Simulation summary

When PdTeSe [P21/m] is calculated with optB86b-vdW, the average DOS within approximately ±0.2 eV of the Fermi level is 0.453 states/eV per atom and the relative total energy (P3m1 phase taken as zero) is 12.08 meV atom⁻¹.
When NbTiPb2O6 [P4/mmm] (under biaxial strain of -1% in the (001) plane) is calculated with SCAN+rVV10, the average DOS within approximately ±0.2 eV of the Fermi level is 0.245 states/eV per atom, the energy difference ΔE with respect to the unstrained lattice is 3.379 meV atom⁻¹ and the mean in-plane stress (negative in compression) is -4.035 GPa.
We ran HISS on NbAl [Cm] and found that its average DOS within approximately ±0.2 eV of the Fermi level is 0.362 states/eV per atom.
When SrAgCuSi2 [I-4m2] is calculated with HSE06, the average DOS within approximately ±0.2 eV of the Fermi level is 0.272 states/eV per atom, the G_Hill is 49.30 GPa, the Young's modulus E in the Hill approximation is 122.4 GPa, the elastic stiffness coefficient c11 is 140.2 GPa, the elastic stiffness coefficient c12 is 32.19 GPa and the elastic stiffness coefficient c13 is 56.14 GPa.
When Au3CaB [P-6m2] is calculated with WC+SOC, the average DOS within approximately ±0.2 eV of the Fermi level is 0.369 states/eV per atom.
We ran HSE06 on Cu6MgAl [P-6m2] (remark: doubtful) and found that its average DOS within approximately ±0.2 eV of the Fermi level is 0.263 states/eV per atom.
When Ga2Zn2LuSr [P-3m1] is calculated with PBEsol, the average DOS within approximately ±0.2 eV of the Fermi level is 0.404 states/eV per atom, the G_Hill is 43.35 GPa, the Young's modulus E in the Hill approximation is 104.7 GPa, the elastic stiffness coefficient c11 is 149.1 GPa, the elastic stiffness coefficient c12 is 28.82 GPa and the elastic stiffness coefficient c13 is 29.07 GPa.
When Hf2CS [R-3m] is calculated with LDA, the average DOS within approximately ±0.2 eV of the Fermi level is 0.314 states/eV per atom, the Fermi-surface average of v_F is 4.364 10⁵ m/s, the relative total energy (P63/mmc phase taken as zero) is 101.5 meV atom⁻¹, the ħω_p (directional average) is 3.370 eV, the intraband plasma frequency ω_p (E ∥ ab) is 3.985 eV and the direction-averaged resistivity scaling figure of merit (ρ_0λ) is 22.57 10⁻¹⁶ Ω m².
We ran PBEsol on IrLaGe3 [I4mm] and found that its average DOS within approximately ±0.2 eV of the Fermi level is 0.296 states/eV per atom.
We ran vdW-DF-C09 on Zn2AuSrGe [I4mm] and found that its average DOS within approximately ±0.2 eV of the Fermi level is 0.302 states/eV per atom.
When Rh2GeSb [Pmc21] is calculated with r²SCAN, the average DOS within approximately ±0.2 eV of the Fermi level is 0.163 states/eV per atom.
We ran AM05 on Sc2SiTe [R-3m] and found that its average DOS within approximately ±0.2 eV of the Fermi level is 0.217 states/eV per atom and its Fermi-surface average of v_F is 5.701 10⁵ m/s.
When ZnHf4C2P [P-6m2] is calculated with r2SCAN+SOC, the average DOS within approximately ±0.2 eV of the Fermi level is 0.443 states/eV per atom.
We ran LDA on SnMoS4 [Cm] and found that its average DOS within approximately ±0.2 eV of the Fermi level is 0.338 states/eV per atom.
When NbHf2C3 [P-3m1] (under uniaxial strain of +1.6% in the [0001] direction, other dimensions fixed) is calculated with PBEsol, the average DOS within approximately ±0.2 eV of the Fermi level is 0.270 states/eV per atom, the energy difference ΔE with respect to the unstrained lattice is 4.930 meV atom⁻¹ and the uniaxial stress (tension positive) is 8.054 GPa.
When Cu4Hg [I4/m] (uniaxial strain ε = +2% along [110]) is calculated with optB88-vdW, the average DOS within approximately ±0.2 eV of the Fermi level is 0.273 states/eV per atom.
We ran SG4 on CuNb5 [Cmmm] (at the lattice parameters of V5Cu) and found that its average DOS within approximately ±0.2 eV of the Fermi level is 0.777 states/eV per atom.
We ran rev-vdW-DF2 on Al3InN3Sb [P3m1] and found that its average DOS within approximately ±0.2 eV of the Fermi level is 0.133 states/eV per atom.
We ran optB88-vdW on ZnHf2La [P4/mmm] and found that its average DOS within approximately ±0.2 eV of the Fermi level is 0.699 states/eV per atom and its Fermi-surface average of v_F is 3.260 10⁵ m/s.
We ran r²SCAN on ThCr2Si2-type Co2SrSi2 (under biaxial strain of +0.5% in the (001) plane) and found that its average DOS within approximately ±0.2 eV of the Fermi level is 0.366 states/eV per atom, its energy difference ΔE with respect to the unstrained lattice is 0.568 meV atom⁻¹ and its mean in-plane stress (negative in compression) is 1.067 GPa.
When Pt3Ru2 [R-3m] is calculated with BEEF-vdW, the average DOS within approximately ±0.2 eV of the Fermi level is 1.125 states/eV per atom.
We ran r²SCAN on GaMg3La4 [R-3m] (at 1 GPa) and found that its average DOS within approximately ±0.2 eV of the Fermi level is 1.011 states/eV per atom.
When Sn2PbFe3 [P6/mmm] is calculated with optPBE-vdW (remark: not the ground state), the average DOS within approximately ±0.2 eV of the Fermi level is 0.774 states/eV per atom, the electron spin polarization in an energy window around E_F is -17.06 % and the maximum atom-resolved spin moment is 2.125 Bohr magnetons.
We ran LDA on PtPdScY [Amm2] and found that its average DOS within approximately ±0.2 eV of the Fermi level is 0.696 states/eV per atom and its Fermi-surface average of v_F is 4.138 10⁵ m/s.
When Ni3Sb [P63/mmc] is calculated with r²SCAN, the average DOS within approximately ±0.2 eV of the Fermi level is 0.747 states/eV per atom.
We ran r²SCAN on VInO2 [R-3m] and found that its average DOS within approximately ±0.2 eV of the Fermi level is 0.523 states/eV per atom, its Fermi-surface average of v_F is 1.920 10⁵ m/s, its electron spin polarization in an energy window around E_F is 77.97 % and its maximum atom-resolved spin moment is 1.551 Bohr magnetons.
We ran r2SCAN+rVV10 on Ag3Ni2 [R-3m] (at the lattice parameters of Pt2Ag3) and found that its average DOS within approximately ±0.2 eV of the Fermi level is 0.758 states/eV per atom, its electron spin polarization in an energy window around E_F is -63.40 % and its maximum atom-resolved spin moment is 0.916 Bohr magnetons.
When A15 PtV3 (under biaxial strain of +2.4% in the (001) plane) is calculated with LDA, the average DOS within approximately ±0.2 eV of the Fermi level is 1.422 states/eV per atom, the energy difference ΔE with respect to the unstrained lattice is 21.60 meV atom⁻¹ and the mean in-plane stress (negative in compression) is 10.60 GPa.
We ran r²SCAN on Au4TeSe5 [I4/m] and found that its average DOS within approximately ±0.2 eV of the Fermi level is 0.428 states/eV per atom.
When Au5Pt [C2/m] (at 12 GPa) is calculated with HSE12, the average DOS within approximately ±0.2 eV of the Fermi level is 0.233 states/eV per atom.
When Al3Ir2Mn [P4/mmm] is calculated with r2SCAN+SOC, the average DOS within approximately ±0.2 eV of the Fermi level is 0.311 states/eV per atom, the maximum atom-resolved spin moment is 2.507 Bohr magnetons and the largest magnitude of the atomic orbital moment μ_L is 0.044 Bohr magnetons.
When Ni2B [C2/m] is calculated with HSEsol, the average DOS within approximately ±0.2 eV of the Fermi level is 0.297 states/eV per atom.